Simulation summary

1. CsCl-type RuSi in Pm-3m: SevenNet-l3i5 (machine-learned potential) shear modulus (Hill average) 71.30 GPa, Young's modulus (Hill average) 197.1 GPa, elastic constant C11 386.1 GPa, elastic constant C12 224.3 GPa, elastic constant C44 65.52 GPa, Poisson's ratio (Hill average) 0.382
2. GaYN₂ in P3m1: MACE-MPA-0 (machine-learned potential) shear modulus (Hill average) 35.28 GPa, Young's modulus (Hill average) 94.30 GPa, elastic constant C11 136.8 GPa, elastic constant C12 70.27 GPa, elastic constant C13 78.00 GPa, elastic constant C33 139.6 GPa
3. Ga₄InP₄Sb in R3m: MACE-MPA-0 (machine-learned potential) shear modulus (Hill average) 32.79 GPa, Young's modulus (Hill average) 84.46 GPa, elastic constant C11 109.3 GPa, elastic constant C12 40.76 GPa, elastic constant C13 42.34 GPa, elastic constant C33 129.2 GPa
4. Ga₄Al₄Sb₅As₃ in P3m1: PET-OMat-S (machine-learned potential) shear modulus (Hill average) 30.32 GPa, Young's modulus (Hill average) 75.69 GPa, elastic constant C11 93.20 GPa, elastic constant C12 33.63 GPa, elastic constant C13 21.37 GPa, elastic constant C33 111.7 GPa